Simulation summary

Calculations on Cs4SnTe4 (P-43n) with DFT-HSE06 yield a theoretical Eg of 2.5 eV.

With r2SCAN+rVV10, we obtain for K11In(PO4)4 (P1) a theoretical Eg of 4.1 eV.

Calculations on Ca2 O8 Pb3 (C2/m, No. 12) with DFT-HSE06 yield a theoretical Eg of 2.4 eV.

With DFT-HSE06, we obtain for Ac1 H1 O1 (F-43m, No. 216) a theoretical Eg of 4.9 eV.

Calculations on B2 C1 La1 Ni2 (I4/mmm, No. 139) with DFT-r2SCAN yield a theoretical Eg of 0.0 eV.

With DFT-HSE06, we obtain for Al3 B1 Ba2 S8 (Pm, No. 6) a theoretical Eg of 4.4 eV.

With DD-r2SCANH with spin-orbit coupling, we obtain for O6 Te2 Zr1 (P2_1/c, No. 14) a theoretical Eg of 5.9 eV.

Calculations on As1 Sb3 Si6 (Pm, No. 6) with HSE06+D3 yield a theoretical Eg of 0.4 eV.

With DD-r2SCANH with spin-orbit coupling, we obtain for chalcopyrite InGaP2 a theoretical Eg of 2.2 eV. In the lab, Ga0.5In0.5P (alloy, F-43m) shows a band gap of 1.98 eV.

With DFT-r2SCAN, we obtain for Ir1 Sc2 Zr6 (R-3, No. 148) a theoretical Eg of 0.0 eV.

Calculations on clinopyroxene ZnSiO3 (C2/c) with DFT-HSE06 yield a theoretical Eg of 5.5 eV.

With DFT-r2SCAN, we obtain for Be3 Pt2 Sc1 (P6/mmm, No. 191) a theoretical Eg of 0.0 eV.

With DFT-HSE06, we obtain for La2 O8 Si2 Sr1 (R-3m, No. 166) a theoretical Eg of 5.5 eV.

Calculations on Mg1 N3 Zr2 (C2/c, No. 15) with DFT-r2SCAN yield a theoretical Eg of 0.0 eV.

Calculations on O4 Pt1 Sn1 (P2/m, No. 10) with DFT-r2SCAN yield a theoretical Eg of 0.4 eV.

With DFT-HSE06, we obtain for Mg1 S2 V1 (R-3m, No. 166) a theoretical Eg of 2.9 eV.

Calculations on Nb1 O4 Rh1 (I4_1md, No. 109) with DD-RSH-CAM with spin-orbit coupling yield a theoretical Eg of 3.0 eV.

Calculations on Ba2 Mg1 O8 Sb2 (C2/m, No. 12) with DFT-r2SCAN yield a theoretical Eg of 2.7 eV.

With r2SCANh, we obtain for Au8 S16 Sc7 Y1 (R-3m, No. 166) a theoretical Eg of 2.1 eV.

With DFT-r2SCAN, we obtain for Cu1 Mn1 S2 (I-42d, No. 122) a theoretical Eg of 0.0 eV.

Calculations on Mg1 Pb4 Se5 (I4, No. 79) with DFT-HSE06 yield a theoretical Eg of 1.3 eV.

With DFT-HSE06, we obtain for Ba4 P2 Pt1 (I-42d, No. 122) a theoretical Eg of 1.2 eV.

With DFT-r2SCAN, we obtain for Au1 O2 Y1 (P2/c, No. 13) a theoretical Eg of 1.5 eV.

Calculations on VReS4 (Pmma) with DFT-HSE06 yield a theoretical Eg of 1.1 eV.

Calculations on Co6 Ni7 O18 Sr1 (P-1, No. 2) with r2SCAN+U yield a theoretical Eg of 0.6 eV.

With DD-r2SCANH with spin-orbit coupling, we obtain for Cs2 Hg1 Sn1 Te4 (P4/nbm, No. 125) a theoretical Eg of 1.3 eV.

With HSE06+D3, we obtain for Ge1 S2 (P2_1/c, No. 14) a theoretical Eg of 3.3 eV. In experiments on Ge1 S2 (phase not stated), the band gap is 3.4 eV.

Calculations on ZnTi3O7 (R3) with r2SCANh yield a theoretical Eg of 4.2 eV.

Calculations on Cd1 Hg2 S4 Zn1 (I-4, No. 82) with r2SCAN+rVV10 yield a theoretical Eg of 0.8 eV.

With r2SCAN+rVV10, we obtain for LiCu2Si3P3S3 (P31) a theoretical Eg of 0.6 eV.

With DFT-HSE06, we obtain for Ag2AuGe5P6 (I-42m) a theoretical Eg of 0.8 eV.

Calculations on S1 Se11 (P2, No. 3) with DFT-HSE06 yield a theoretical Eg of 1.7 eV.